We ran LAK on the (101̄1) surface of titanium dioxide (TiO₂) (space group P6₂22) (film thickness 3.9 Å) (remark: doubtful: it includes the strain energy of another functional's geometry) and found that its surface energy γ is 0.6 J/m^2. In the lab, TiO2 (rutile, P42/mnm) shows a mean surface energy of 2.2 J/m² (surface enthalpy).

When an ultrathin sheet of Pt2 Se4 Te4 Ti1 Zr1 is calculated with PBEsol (remark: doubtful), the electron affinity is 4.5 eV.

When a neutral In-site vacancy in In1 N4 Y3 (space group Cmmm) (32-atom cell, chemical potentials of the pure elements) is calculated with PBEsol, the formation enthalpy is 5.1 eV.

We ran PET-MAD-S 1.6 (machine-learned potential) on a neutral Ag-site vacancy in Ag1 In1 Li2 (space group F4̄3m) (32-atom cell, chemical potentials of the pure elements) and found that its formation enthalpy is 1.0 eV.

We ran r²SCAN on the (0001) surface of Ir3 Pt1 (space group P6₃/mmc) (film thickness 9.0 Å) (remark: doubtful) and found that its N(E) within ~0.2 eV of EF is 1.578 states/eV per atom.

When the (100) surface of orthorhombic zinc silicon nitride (film thickness 10.5 Å) is calculated with PBEsol, the valence band maximum below the vacuum level is 5.6 eV.

When Bi substituting for Nb in NbO (space group Pm-3m) (1 in 12) is calculated with r²SCAN, the a-axis length is 4.269 Å, the ⟨d⟩ from the doped site to its 4 NNs is 2.310 Å and the lattice volume change on a per-atom basis is 3.773 %.

We ran PBE on the (010) surface of Mo1 W5 (space group Cmmm) (film thickness 9.0 Å) and found that its average nearest-neighbor distance is 2.691 Å, its separation of the film's two opposite outermost atomic planes is 6.623 Å and its shortest interatomic distance is 2.676 Å.

We ran LDA on ordered Sn₀.₅Ge₀.₅S (space group Pmc2₁) and found that its me* is 0.31 m_e.

When Hf1 Mg2 O10 Ti2 Zr1 (space group Cm) is calculated with PBEsol, the ΔEf is -3.2 eV per atom.

We ran r²SCAN on Fe2 Hf1 O4 (space group Fd3̄m) (remark: doubtful: it includes the strain energy of another functional's geometry) and found that its ΔEf is -2.2 eV per atom.

When the (112̄0) surface of ordered Cd₀.₅Zn₀.₅Se (space group R3m) (film thickness 16.8 Å) is calculated with r²SCAN, the electron affinity is 4.3 eV.